Calculated properties

When a (001)-oriented TiVSi4 surface [C2/m] (21.2 Å slab) is calculated with r²SCAN+rVV10, the surface energy is 1.58 J/m².
When platinum substituting for nickel in Sc3NiAu2 [P4/mmm] (1 of 4 replaced) is calculated with optPBE-vdW, the density of states within about 0.4 eV of the Fermi level is 0.830 states/eV per atom.
We ran SevenNet-0 (machine-learned potential) on Zr2TiSiO8 [Pm] and found that its highest zone-centre vibration of the computed cell is 841.6 cm⁻¹.
When a (100)-oriented Zr3TaN2 surface [Cmcm] (11.4 Å slab) is calculated with r²SCAN+D3(BJ)-ATM, the density of states within about 0.2 eV of the Fermi level is 0.636 states/eV per atom.
We ran r²SCAN+D3(BJ)-ATM on bromine substituting for selenium in CdHg2S2Se [C2] (1 of 4 replaced) and found that its substitution energy is 0.52 eV.
When a neutral Pt vacancy (site 2 of 5) in Mg3WPt12 [P4/mmm] (32-atom cell) is calculated with DFT (r2SCAN), the mean outward shift of the defect site's first shell of neighbours is -0.064 Å and the largest shift of a host atom is 0.102 Å.
We ran PET-OMat-S (machine-learned potential) on chlorine substituting for selenium (site 1 of 2) in Pd3CuSe6 [R3] (1 of 24 replaced) and found that its substitution energy is -0.45 eV.
When the (001) facet of gadolinium bismuthide (GdBi) [Fm-3m] (12.6 Å slab) is calculated with hybrid DFT (HSE06) (remark: doubtful: it includes the strain energy of another functional's geometry), the surface energy is 0.49 J/m².
When the (001) surface of FeAlGe [P4/nmm] (16.4 Å film) is calculated with AM05 (remark: doubtful: it includes the strain energy of another functional's geometry), the surface energy is 1.54 J/m².
When Ta3TiC3Si [Cm] is calculated with HSE12s, the density of states within about 0.4 eV of the Fermi level is 0.262 states/eV per atom.
When a (11-20) slab of SrRh2Zn (slab thickness of about 11 Å, indexed in the ordered cell, Rh atoms nearest the surface replaced with Ir) is calculated with DFT (LDA), the work function is 3.30 eV.
When a neutral vacant bismuth site in Cu3BiO4 [Pm-3n] (calculated in a cell of 32 atoms) is calculated with DFT (PBEsol), the density of states within about 0.4 eV of the Fermi level is 0.531 states/eV per atom.